Simulation summary

- ordered Hf0.5Zr0.5N(001) (P4/mmm): DFT (r2SCAN) surface energy γ 1.62 J/m²